crystal; space group; case; functional; remark; conduction-band effective mass [m_0]
ordered W₀.₅Mo₀.₅O₃; P4cc; +1% biaxial strain in the (110) plane; revPBE; -; 0.23
Sr₂ZrPbO₆; P4/mmm; -; rSCAN; -; 0.31
CdZnS2; P3m1; +2% biaxial strain in the (0001) plane; PBE+U; -; 0.16
ScSi₂TaO₈; I4̄m2; -; DFT (PBE); -; 1.82
Al₂ZrO₅; Cmcm; +1% biaxial strain in the (001) plane; DFT (PBEsol); doubtful; 1.46
Pb₂ZrTiO₆ (PZT 50/50); Pmm2; -; DFT-LDA; doubtful; 0.86
ordered Hf₀.₅Ti₀.₅O₂; P4̄m2; -; r2SCAN meta-GGA; doubtful; 1.18
Ge3SiO8; P2/m; +1% biaxial strain in the (100) plane; DFT-LDA; -; 0.29
Zn2GeSiN4; Pc; -; revPBE+D3(BJ); -; 0.27
orthorhombic MgGeN2; Pna21; +3% uniaxial strain along [010], other dimensions held; GLLB-SC; -; 0.27
V₂MoO₈; -; 2D form, +1% uniaxial strain along a shortest lattice vector; DFT-LDA; -; 0.90
Ge2N2O; Cc; -; optB86b-vdW; -; 0.31
BiTaSe₄; I4₁/a; -; DFT (PBE); -; 0.65
ScIn₂AlN₄; C2/m; -; revTPSS; -; 0.17
Sc₂GaAl₂N₅; C2/m; -; mBJ; -; 0.59
ordered Ge₀.₅Sn₂.₅N₄; I4̄; -; DFT-LDA; -; 0.09
double perovskite Sr₂AlSbO₆; -; -; DFT (PBEsol); -; 0.28
ordered Sc₀.₇₅In₀.₂₅N; R3̄m; -4.5% uniaxial strain along [0001], other dimensions held; DFT (PBEsol); -; 0.42
Y₂O₃ (yttria); R3̄c; -; DFT (PBEsol); -; 0.48
MgCdZn₂S₄; P3m1; -3% uniaxial strain along [0001]; GLLB-SC; -; 0.21
K₃Cl₂Br; P3̄m1; -; DFT (PBEsol); -; 0.36
CsSnCl3; Pm-3m; on the lattice of CsGeCl3; RPBE; -; 0.13
GaAlN2; Cm; +0.5% uniaxial strain along [010]; DFT (PBEsol); -; 0.25
Li₃Te₄TaO₁₂; P1; -1.5% biaxial strain in the (001) plane; DFT (PBE); -; 1.37